GW (G0W0@r2SCAN) predicts that ordered MgTe0.375Se0.625 (space group No. 8) has a computed smallest direct gap of 3.253 eV.

MACE-MPA-0 (machine-learned potential) predicts that CaYPd5AsP (space group P4mm) has a formation energy of -0.80 eV per atom.